Calculated properties

crystal  case  method  remark  result
SiO₂ (amorphous, dried, strained and exposed Si, free OH: 1.4/nm²)  C atom (bonded to 2 H and 2 C; the higher in binding energy of 2 such) of intact adsorbed BuSH, θ = 0.69 nm⁻²  r2SCAN+rVV10  one small patch, and a learned potential made the glass; the surface is metastable, as it has a lower form  d_C-H 1.10 Å; lower end of the C–C bond-length range 1.52 Å; upper end of the C–C bond-length range 1.53 Å; height h above the top non-H atom of the adsorbate-free slab 0.2 Å
hydroxylated monoclinic HfO2(-111), with 2.3 terminal OH and 2.3 bridging OH per nm²  C atom (bonded to H and 2 C; one of 2 alike) of intact adsorbed thiophene, coverage 0.76 per nm²  r2SCAN+rVV10  -  d_C-H 1.08 Å; lower end of the C–C bond-length range 1.36 Å; upper end of the C–C bond-length range 1.42 Å; height h above the top non-H atom of the adsorbate-free slab 1.9 Å
Ru(0001), with a quarter layer of O in hcp hollows (2×2)  C atom (bonded to 3 H and C) of intact adsorbed EtOH, coverage 0.99 per nm²  r2SCAN+rVV10  -  d_C-H 1.09 Å; d(C–C) 1.51 Å; height h above the top non-H atom of the adsorbate-free slab 2.6 Å
adsorbate-free Ir(111)  C atom (in C2H5; bonded to 2 H and C, and to Ir of the surface) of reacted ZnEt2 (split into C2H5Zn (on Ir) and C2H5 (on Ir)), θ = 0.98 nm⁻²  r2SCAN+rVV10  other products may be lower  d_C-H 1.09 Å; d(C–C) 1.51 Å; r(C_ads–Ir_surf) 2.13 Å; height h above the top non-H atom of the adsorbate-free slab 2.3 Å
Si(100)-(2×1):H with H–Si–Si–H dimers  C atom (in C5H3F6O2; bonded to H and 2 C) of reacted hexafluoroacetylacetone (enol) (turned into C5H3F6O2 (with H from the slab, on Si)), θ = 0.85 nm⁻²  r2SCAN+rVV10  other products may be lower  d_C-H 1.08 Å; lower end of the C–C bond-length range 1.34 Å; upper end of the C–C bond-length range 1.49 Å; height h above the top non-H atom of the adsorbate-free slab 3.1 Å